Calculated properties

When HfSnPt2Se8 (P2/m) is calculated with rVV10, the compression modulus is 40 GPa.
We ran SevenNet-0 (machine-learned potential) on Au2InO4 (I41/a) (remark: doubtful: the cell is unstable against strain in DFT) and found that its compression modulus is 125 GPa.
When MgSc2ZrN4 (I-42m) is calculated with MACE-MPA-0 (machine-learned potential), the compression modulus is 125 GPa.
We ran SevenNet-0 (machine-learned potential) on NiGaAl (F-43m) and found that its compression modulus is 115 GPa.
When ScTiAl4 (F-43m) is calculated with PET-OMat-S (machine-learned potential), the compression modulus is 99 GPa.
When Cs2Fe4Se3S (Amm2) is calculated with SevenNet-l3i5 (machine-learned potential), the compression modulus is 46 GPa.
When Ba2LaLuPd4P4 (C2/m) is calculated with MACE-MPA-0 (machine-learned potential), the compression modulus is 80 GPa.
We ran PBEsol on Ga3Al3B2Sb8 (R3m) and found that its compression modulus is 59 GPa.